Computed values

Rb$_2$Na$_2$Au$_2$SbP in Pm, #6 by B1WC => onset of strong absorption (10 per μm) 1.949 eV, reflectance at 589 nm 33.96 %, refractive index at 589 nm 3.656, extinction coefficient at 589 nm 0.682, refractive index at 193 nm 1.149, extinction coefficient at 193 nm 1.576
TlAu2PO4 in I-42m by HSEsol => onset of strong absorption (10 per μm) 3.054 eV, reflectance at 589 nm 18.16 %, refractive index at 589 nm 2.484, extinction coefficient at 589 nm 0.063, refractive index at 193 nm 2.303, extinction coefficient at 193 nm 0.656